Computed values

At the r2SCAN level, LaAuOSe [P4bm] shows a slope of Eg versus pressure of 31.7 meV/GPa, a calculated dE_g/d ln V of -2.37 eV, a calculated V(∂Eg^dir/∂V) of -2.37 eV and a bulk modulus (K) of 74.9 GPa.

At the r2SCAN+rVV10 level, Rb3 S6 Sc1 Y2 [C2/m] shows a slope of Eg versus pressure of -34.7 meV/GPa, a calculated dE_g/d ln V of 1.75 eV, a calculated V(∂Eg^dir/∂V) of 0.53 eV and a bulk modulus (K) of 50.4 GPa.

At the r2SCAN+U level, BaTi2(P2O7)2 [C2/c] shows a slope of Eg versus pressure of 8.6 meV/GPa, a calculated dE_g/d ln V of -0.49 eV, a calculated V(∂Eg^dir/∂V) of -0.32 eV, a normalized volume derivative of the magnetic moment, (V/M)(dM/dV) of 0.03 and a bulk modulus (K) of 57.4 GPa.

According to r2SCAN+U, Ni1 O3 Sr1 [P6₃mc] has a slope of Eg versus pressure of -1.9 meV/GPa, a calculated dE_g/d ln V of 0.16 eV, a calculated V(∂Eg^dir/∂V) of 0.48 eV and a bulk modulus (K) of 85.4 GPa.

At the r2SCAN level, Cu3 Sb4 Tb3 [I4̄3d] (remark: 4f levels left out) shows a slope of Eg versus pressure of -1.3 meV/GPa, a calculated dE_g/d ln V of 0.11 eV, a calculated V(∂Eg^dir/∂V) of -0.64 eV and a bulk modulus (K) of 83.8 GPa.

At the r2SCAN level, Dy2 O1 S2 [Pnma] (remark: 4f levels left out) shows a slope of Eg versus pressure of -40.7 meV/GPa, a calculated dE_g/d ln V of 3.48 eV, a calculated V(∂Eg^dir/∂V) of 3.48 eV and a bulk modulus (K) of 85.3 GPa.

According to r2SCAN, Zn2ScO2(PO4) [C2/c] has a slope of Eg versus pressure of 28.2 meV/GPa, a calculated dE_g/d ln V of -3.39 eV, a calculated V(∂Eg^dir/∂V) of -3.39 eV and a bulk modulus (K) of 120 GPa.

According to r2SCAN+U, Ba2 Ca1 Cr2 Cu1 F14 [C2/c] has a slope of Eg versus pressure of -35.5 meV/GPa, a calculated dE_g/d ln V of 2.16 eV, a calculated V(∂Eg^dir/∂V) of 2.25 eV, a normalized volume derivative of the magnetic moment, (V/M)(dM/dV) of 0.04 and a bulk modulus (K) of 60.9 GPa.

According to r2SCAN+U, Ga1 O6 Sr2 W1 [P2₁/c] has a slope of Eg versus pressure of -8.9 meV/GPa, a calculated dE_g/d ln V of 1.59 eV, a calculated V(∂Eg^dir/∂V) of 1.60 eV, a normalized volume derivative of the magnetic moment, (V/M)(dM/dV) of 0.20 and a bulk modulus (K) of 178 GPa.

According to r2SCAN+rVV10, As2 K3 S8 Sm1 [C2/c] (remark: 4f levels left out) has a slope of Eg versus pressure of -58.0 meV/GPa, a calculated dE_g/d ln V of 1.04 eV, a calculated V(∂Eg^dir/∂V) of 1.09 eV and a bulk modulus (K) of 18.0 GPa.

According to r2SCAN, Ba6 Cl2 O12 Pt1 Ru2 [P3̄m1] has a slope of Eg versus pressure of -8.0 meV/GPa, a calculated dE_g/d ln V of 0.47 eV, a calculated V(∂Eg^dir/∂V) of 0.44 eV, a normalized volume derivative of the magnetic moment, (V/M)(dM/dV) of 0.05 and a bulk modulus (K) of 59.4 GPa.

According to r2SCAN, Cd1 Cu2 S2 Si1 Te2 [Fmm2] has a slope of Eg versus pressure of 34.9 meV/GPa, a calculated dE_g/d ln V of -2.18 eV, a calculated V(∂Eg^dir/∂V) of -1.42 eV and a bulk modulus (K) of 62.5 GPa.

At the r2SCAN level, SrGe2O3S2 [P21/c] shows a slope of Eg versus pressure of 57.9 meV/GPa, a calculated dE_g/d ln V of -2.39 eV, a calculated V(∂Eg^dir/∂V) of -2.37 eV and a bulk modulus (K) of 41.3 GPa.

At the r2SCAN+rVV10 level, Sr2Ca2Bi2O [I4/mmm] shows a slope of Eg versus pressure of -35.8 meV/GPa, a calculated dE_g/d ln V of 1.69 eV, a calculated V(∂Eg^dir/∂V) of 1.73 eV and a bulk modulus (K) of 47.1 GPa.

According to r2SCAN+rVV10, Br8 K2 Sr3 [C2/m] has a slope of Eg versus pressure of 138 meV/GPa, a calculated dE_g/d ln V of -2.01 eV, a calculated V(∂Eg^dir/∂V) of -1.42 eV and a bulk modulus (K) of 14.6 GPa.

According to r2SCAN+rVV10, Cl4 Cs2 Cu1 [Pnma] has a slope of Eg versus pressure of -105 meV/GPa, a calculated dE_g/d ln V of 1.76 eV, a calculated V(∂Eg^dir/∂V) of 1.76 eV, a normalized volume derivative of the magnetic moment, (V/M)(dM/dV) of 0.04 and a bulk modulus (K) of 16.8 GPa. Experiment gives Cl4 Cs2 Cu1 (Pnma) a bulk modulus of 15 GPa.

At the r2SCAN+rVV10 level, TlCl [Pm-3m] shows a slope of Eg versus pressure of -81.6 meV/GPa, a calculated dE_g/d ln V of 2.60 eV, a calculated V(∂Eg^dir/∂V) of 2.60 eV and a bulk modulus (K) of 31.9 GPa. Measurements on it find a bulk modulus of 23.8 GPa.

According to r2SCAN, Ba1 O3 Sn2 [Cmcm] has a slope of Eg versus pressure of -54.8 meV/GPa, a calculated dE_g/d ln V of 2.47 eV, a calculated V(∂Eg^dir/∂V) of 2.89 eV and a bulk modulus (K) of 45.0 GPa.

According to r2SCAN+rVV10, C₈H₈O₂ [P1̄] has a slope of Eg versus pressure of -190 meV/GPa, a calculated dE_g/d ln V of 2.18 eV, a calculated V(∂Eg^dir/∂V) of 2.09 eV and a bulk modulus (K) of 11.5 GPa.

At the r2SCAN+U level, Ba4 Ca1 Mn2 Mo1 O12 [R3m] shows a slope of Eg versus pressure of 3.4 meV/GPa, a calculated dE_g/d ln V of -0.34 eV, a calculated V(∂Eg^dir/∂V) of -0.19 eV, a normalized volume derivative of the magnetic moment, (V/M)(dM/dV) of 0.28 and a bulk modulus (K) of 101 GPa.

According to r2SCAN, beta-Li₃TaO₄ has a slope of Eg versus pressure of -5.6 meV/GPa, a calculated dE_g/d ln V of 0.57 eV, a calculated V(∂Eg^dir/∂V) of 0.59 eV and a bulk modulus (K) of 101 GPa.

At the r2SCAN+rVV10 level, C₁₀H₈CdN₂O₂S₂ [P2₁/c] shows a slope of Eg versus pressure of -67.3 meV/GPa, a calculated dE_g/d ln V of 1.32 eV, a calculated V(∂Eg^dir/∂V) of 1.32 eV and a bulk modulus (K) of 19.6 GPa.

At the r2SCAN level, Ag1 Bi1 F2 O1 [Cmcm] shows a slope of Eg versus pressure of -15.5 meV/GPa, a calculated dE_g/d ln V of 1.12 eV, a calculated V(∂Eg^dir/∂V) of 1.14 eV and a bulk modulus (K) of 72.4 GPa.

At the r2SCAN+U level, Ni1 O12 P3 V2 [P1̄] shows a slope of Eg versus pressure of -15.8 meV/GPa, a calculated dE_g/d ln V of 2.36 eV, a calculated V(∂Eg^dir/∂V) of 2.36 eV, a normalized volume derivative of the magnetic moment, (V/M)(dM/dV) of 0.10 and a bulk modulus (K) of 149 GPa.